Calculated properties

Compound, System, Theory, Remark, "log10 k_b (s⁻¹ per site, unit coverages) at 300 °C"
reaction Si3H8* → SiH3SiH2* + SiH3* on Si-terminated MnP-type RhSi(011) (axes b < a < c) precovered with 4.4 CH2CHCH2 per nm², cell cross-section 1.58 nm^2, harmonic transition-state theory on optB88-vdW//rev-vdW-DF2, "the same calculation in rev-vdW-DF2 missed its lab check on clean surfaces' barriers; the layer rearranges into a higher form than its reference, and a lower one may exist; no saddle, and the path may rise further", -13.8